{"compound": "initially clean GaN(10-10) with 2.0 nm⁻² of N replaced, each by 3 F", "system": "removal of one surface atom as GaF3(g), surface unit cell of 0.99 nm²", "method": "RPBE//r2SCAN+rVV10", "remark": "not checked against measurements; an upper bound", "energy required for removal at the least strongly held site found, any ligands being taken from the surface [eV]": 3.08}